| Formula | Space group | Case | Method | Directionally averaged hole effective mass (harmonic mean) [m_0] | Strain energy [meV/atom] | Average in-plane stress (σ_xx + σ_yy)/2 (tensile > 0) [GPa] |
|---|---|---|---|---|---|---|
| InGaAlN₃ | Imm2 | +1.2% biaxial strain in the (001) plane | DFT-PBEsol | 0.366 | 2.176 | 2.411 |